DFT results

| compound | system | method | Ru Bader charge (ground state) [e] | final-state Bader charge of Ru, including the core-hole charge [e] |
|---|---|---|---|---|
| Ru(0001), with a quarter layer of O in hcp hollows (2×2) | surface Ru atom (bonded to 9 Ru, and to Cl of the adsorbate; 1.2 Å below the adsorbate-free surface's top heavy atom; one of 2 alike) beside intact adsorbed NbCl5, coverage 0.99 per nm² | r2SCAN on r2SCAN+rVV10 geometries | 0.11 | -0.19 |